{"compound": "MoNi", "space_group": "P4/mmm", "method": "LDA (VWN)", "in-plane ρλ product [10⁻¹⁶ Ω m²]": 4.662, "c-axis resistivity–mean free path product [10⁻¹⁶ Ω m²]": 7.109}
{"compound": "β-Sn", "space_group": "I41/amd", "method": "PBE", "in-plane ρλ product [10⁻¹⁶ Ω m²]": 7.909, "c-axis resistivity–mean free path product [10⁻¹⁶ Ω m²]": 9.652}
{"compound": "NbTiC2", "space_group": "R-3m", "method": "PBE", "in-plane ρλ product [10⁻¹⁶ Ω m²]": 10.15, "c-axis resistivity–mean free path product [10⁻¹⁶ Ω m²]": 9.766}
{"compound": "PdLi2", "space_group": "P6/mmm", "method": "PBEsol", "in-plane ρλ product [10⁻¹⁶ Ω m²]": 20.21, "c-axis resistivity–mean free path product [10⁻¹⁶ Ω m²]": 7.167}
{"compound": "NiAs-type NiBi", "space_group": "P63/mmc", "method": "PBE", "in-plane ρλ product [10⁻¹⁶ Ω m²]": 8.273, "c-axis resistivity–mean free path product [10⁻¹⁶ Ω m²]": 11.09}
{"compound": "AlCoRuTa", "space_group": "P4mm", "method": "PBEsol", "in-plane ρλ product [10⁻¹⁶ Ω m²]": 9.886, "c-axis resistivity–mean free path product [10⁻¹⁶ Ω m²]": 47.20, "ν (Hill average)": 0.315, "longitudinal wave speed c_L in a polycrystal [km/s]": 5.609, "speed of sound (shear waves, polycrystal) [km/s]": 2.918, "elastic Debye temperature θ_D [K]": 407.0}
{"compound": "gamma-MoC", "method": "MS2", "in-plane ρλ product [10⁻¹⁶ Ω m²]": 16.51, "c-axis resistivity–mean free path product [10⁻¹⁶ Ω m²]": 20.24}
{"compound": "1T-TiTe2", "method": "PBE+D3(BJ)", "in-plane ρλ product [10⁻¹⁶ Ω m²]": 15.99}
{"compound": "AuSn", "space_group": "P63/mmc", "system": "on the lattice of PtSn", "method": "PBEsol", "in-plane ρλ product [10⁻¹⁶ Ω m²]": 9.949, "c-axis resistivity–mean free path product [10⁻¹⁶ Ω m²]": 11.40}
{"compound": "RhNi2Al3", "space_group": "P-3m1", "method": "PBE", "in-plane ρλ product [10⁻¹⁶ Ω m²]": 8.490, "c-axis resistivity–mean free path product [10⁻¹⁶ Ω m²]": 7.569, "ν (Hill average)": 0.365, "longitudinal wave speed c_L in a polycrystal [km/s]": 5.999, "speed of sound (shear waves, polycrystal) [km/s]": 2.766, "elastic Debye temperature θ_D [K]": 397.7}
{"compound": "YC2", "space_group": "I4/mmm", "method": "PBE", "in-plane ρλ product [10⁻¹⁶ Ω m²]": 5.970, "c-axis resistivity–mean free path product [10⁻¹⁶ Ω m²]": 37.47}
{"compound": "1T-TaS2", "method": "PBE+D3(BJ)", "in-plane ρλ product [10⁻¹⁶ Ω m²]": 9.654, "c-axis resistivity–mean free path product [10⁻¹⁶ Ω m²]": 33.92, "relative energy vs. the 2H polytype [meV atom⁻¹]": 18.41}
{"compound": "MoHfC", "space_group": "P3m1", "method": "PBEsol", "in-plane ρλ product [10⁻¹⁶ Ω m²]": 17.30, "c-axis resistivity–mean free path product [10⁻¹⁶ Ω m²]": 21.02}
{"compound": "AlB2-type MgB2", "space_group": "P6/mmm", "system": "under 3 GPa pressure", "method": "PBE", "in-plane ρλ product [10⁻¹⁶ Ω m²]": 8.356, "c-axis resistivity–mean free path product [10⁻¹⁶ Ω m²]": 10.30}
{"compound": "1T-CoTe2", "method": "rev-vdW-DF2", "in-plane ρλ product [10⁻¹⁶ Ω m²]": 11.92, "c-axis resistivity–mean free path product [10⁻¹⁶ Ω m²]": 27.07}
{"compound": "NbRh", "space_group": "P4/mmm", "method": "LDA", "in-plane ρλ product [10⁻¹⁶ Ω m²]": 5.664, "c-axis resistivity–mean free path product [10⁻¹⁶ Ω m²]": 5.521}